Simulation summary

ZrSnS4 (space group Cm), sheet, 4 layers by rVV10 -> cleaving energy 0.4 J/m²
Ba2CuO4 (space group I4/mmm) by r²SCAN+D3(BJ)-ATM -> average volume per atom 15 Å3/atom
tetragonal IrLaGe2Si (space group I4mm) by SevenNet-0 (machine-learned potential) -> formation energy from the elements -0.8 eV/atom
hexagonal tungsten silicide, Na_{W} defect, 1 out of 9 by r²SCAN+rVV10 -> substitution energy E_sub 3.3 eV
LaCu4In (space group F-43m), neutral La-on-Cu antisite, 24-atom cell, from the pure elements by optB86b-vdW (remark: doubtful: it includes the strain energy of another functional's geometry) -> formation enthalpy 2.3 eV
tetragonal dibarium germanate (space group I4/mmm) by DFT-r2SCAN -> formation energy from the elements -2.6 eV/atom
trigonal Ni7Co2(11-20) (space group P-31m), 6.4 Å thick by DFT-r2SCAN -> mean nearest-neighbor separation 2.394 Å, film thickness measured between the outermost atomic centers 5.457 Å, shortest nearest-neighbor distance 2.379 Å
hexagonal InCu4Mn (space group P6_3mc) by PET-OMat-S (machine-learned potential) -> average volume per atom 14 Å3/atom
Li2Ba2SbBi (space group P-6m2) by DFT-PBEsol -> min. optical phonon freq. at Γ (imag. as negative) 57.04 cm^-1
monoclinic Sn3Se4(110) (space group C2/m), 3.8 Å thick by optB86b-vdW -> EA 4.7 eV
rhombohedral ordered Mo0.5W1.5O3 (space group R3) by DFT-r2SCAN -> average volume per atom 11 Å3/atom
Mg2C (space group Fm-3m), (111) surface, 18.8 Å film by DFT-HSE06 -> theoretical energy gap 1.5 eV
monoclinic Nb2LaO6(010) (space group C2/m), 8.1 Å thick by DFT-r2SCAN -> EA 3.0 eV
Ge5Si5C2 (space group P1) by DFT-r2SCAN -> density of electronic states g(E) within roughly 0.4 eV on either side of the Fermi level 0.109 states/eV per atom
cubic VCs2Br6 (space group Fm-3m) by DFT-r2SCAN (remark: doubtful: the run may have ended in a false, metastable or unconverged electronic or spin state) -> density of electronic states g(E) within roughly 0.4 eV on either side of the Fermi level 0.468 states/eV per atom, DOS spin polarization near EF 97.39 %, maximum atom-resolved spin moment 1.198 μ_B
Cd2Sm, (10-10)-oriented film, thickness ≈ 9 Å, In substituted for the outermost Cd by DFT-PBEsol -> work function 4.4 eV